Simulation summary

Q: What does r2SCAN+rVV10 give for an Nb(110) substrate with a pseudomorphic V coating (film thickness of 2 monolayers)?
A: The work function is 3.64 eV, the shortest distance from the first layer to substrate Nb is 2.70 Å, the Bader charge per atom of the first layer is 0.09 e, the magnitude of the top layer's Hirshfeld spin moment per atom is 2.33 μB and the top layer's d-band centre relative to the Fermi level is 0.77 eV.

Q: What does binary-encounter-Bethe (BEB) theory on Hartree-Fock orbitals with an ωB97M-V threshold give for gaseous ZrCl4(PH3) (name: tetrachloro(phosphine)zirconium) (remark: not checked against measurements; Hartree-Fock's electronic state may differ from DFT's)?
A: The total electron-impact ionization cross section at 100 eV is 19.1 Å², the total electron-impact ionization cross section at 200 eV is 14.8 Å², the total electron-impact ionization cross section at 500 eV is 8.52 Å² and the total electron-impact ionization cross section at 1000 eV is 5.12 Å².

Task: estimate the HSE06 on r2SCAN geometries result for an In atom (with a share of the trapped electrons; neighbours O at 2.06, 2.13 and 2.20 Å; nearest metal Zn at 2.56 Å; 2.83 Å from the defect) at interstitial H (charge -1; as a hydroxyl; nearest metals Zn at 2.7 Å, In at 2.8 Å, In at 2.8 Å, In at 2.8 Å and Zn at 2.9 Å) in amorphous In-Ga-Zn oxide (In:Ga:Zn = 5:1:3) (remark: such values missed their lab check, which had only other elements; a learned potential made the glass; it may ionize in a larger cell; metals trap two of the electrons, and in HSE06 such forms are almost never as stable as charge +1; includes a lasting rearrangement of the glass).
Answer: quadrupole coupling C_Q of ¹¹⁵In -453 MHz and field-gradient asymmetry η 0.53

Task: estimate the HSE06+rVV10 on r2SCAN+rVV10 geometries result for one Au atom on free-standing monolayer 1T-HfS2 with two S vacancies, one in each face and as close as they can be (remark: not checked against measurements; leaving the opening costs more).
Answer: barrier to pass through the sheet from where it lands 1.39 eV

Q: What does ωB97M-V/SMD//B3LYP-D4 with 12 explicit outer waters give for the aqueous equilibrium [Cu(SO4)(H2O)2]⁻ ⇌ [Cu(SO4)(OH)]²⁻ + H2O + H⁺ (ligand, in any protonation state: sulfate) (remark: this method missed its lab check; the method's mean absolute error on like measurements is 1.6 log units)?
A: The pKa at 25 °C is 9.7 and the standard Gibbs energy of reaction at 25 °C is 55.4 kJ/mol.

Q: What does LAK on r2SCAN geometries give for an In atom (bonded to 5 O; 2.90 Å from the defect) at interstitial H (charge +1; as a hydroxyl; nearest metals In at 2.6 Å, In at 2.7 Å, Zn at 2.9 Å, In at 2.9 Å and In at 3.1 Å) in amorphous mixed oxide of indium, gallium and zinc in the atomic proportions 3:1:1 (remark: such values missed their lab check, which had only other elements; a learned potential made the glass; the sign means little, as η is near 1)?
A: The quadrupole coupling C_Q of ¹¹⁵In is 71 MHz.

Q: What does r2SCAN-D4//ωB97X-D3(BJ) give for dissociative electron attachment to gas-phase AlCl producing Al⁻ and Cl (remark: not checked against measurements)?
A: The thermochemical threshold energy at 0 K is 4.56 eV.

Q: What does ωB97X-D3(BJ) give for gaseous ZrCl2(OMe) (name: dichloro(methoxo)zirconium)?
A: The Zr-Cl distance (center to ligand) is 2.359 Å, the Zr-O distance is 1.887 Å, the Cl-Zr-Cl angle is 123 degrees and the Cl-Zr-O angle is 118 degrees.

Q: What does PBE0-D3(BJ)//ωB97X-D3(BJ) give for the gas-phase dissociation AlMe(PH3) → AlMe + PH3 (remark: not checked against measurements)?
A: The bond dissociation energy at 0 K is 0.17 eV.

Q: What does PBEsol ΔSCF on r2SCAN+rVV10 geometries give for a surface Si atom (bonded to H and 3 Si; level with the surface's top heavy atom; one of 8 alike) of Si(100)-(2×1), with one H on each dimer atom?
A: The core-level Si 2p3/2 binding energy (from the vacuum level, calibrated to one measured line) is 104.21 eV and the core-level Si 2p3/2 binding-energy shift (relative to the substrate's own line) is 0.22 eV.

Q: What does r2SCAN+rVV10//PBE0-D3(BJ) give for the gas-phase reaction AlH(CH3)Cl → AlCl + CH4 (remark: the same calculation in ωB97M-V missed its lab check on main-group barriers)?
A: The activation enthalpy at 298 K (one step) is 313.3 kJ/mol.

Q: What does PBEsol give for C atoms randomly occupying interstitial sites in CoSi2 (Fm-3m) (2.9 per 100 host sites, initial site from a DFT search) (remark: the interstitials may not be on their most stable site)?
A: The shortest distance from C to the nearest C is 2.71 Å, the shortest distance from C to the nearest Co is 1.81 Å, the shortest distance from C to the nearest Si is 1.76 Å, the shortest distance from Co to the nearest Co is 3.62 Å, the shortest distance from Co to the nearest Si is 2.13 Å and the shortest distance from Si to the nearest Si is 2.39 Å.

Q: What does r2SCAN+rVV10//rev-vdW-DF2 give for carbon adatom layer on the silicon-terminated (112) surface of the tetragonal polymorph of MoSi2 (in-plane cell area 1.24 nm²) (remark: not checked against measurements)?
A: The mean formation energy per adsorbate (0.8 per nm², against CH4(g) and H2(g)) is 2.50 eV.

Task: estimate the r2SCAN-D4//ωB97X-D3(BJ) result for gaseous YEtCl2 (name: dichloro(ethyl)yttrium) (remark: not checked against measurements).
Answer: vertical ionization energy 8.71 eV, adiabatic ionization energy 7.82 eV, vertical electron affinity 0.80 eV, adiabatic electron affinity (the anion is rearranged) 1.08 eV and anion vertical detachment energy (the anion is rearranged) 1.39 eV

Task: estimate the PBEsol + spin-orbit coupling + Landauer transport result for W at the Σ5 (210)[001] symmetric tilt grain boundary in fcc Ir (substituting for Ir, 1.21 solute atoms per nm²) (remark: the same calculation in r2SCAN missed its lab check on pure metals' clean boundaries; may not be converged).
Answer: specific resistance added to the clean boundary's 0.070 fΩ m², specific resistance 0.566 fΩ m², mean electron reflection probability 52.5 % and Landauer conductance per area 0.9281 ×10¹⁵ S/m²

Q: What does r2SCAN-D4//ωB97X-D3(BJ) give for gaseous AlMe2Cl (name: chlorodimethylaluminium (DMAC)) (remark: this method's mean absolute error is over its lab check's limit)?
A: The vertical ionization energy is 9.67 eV.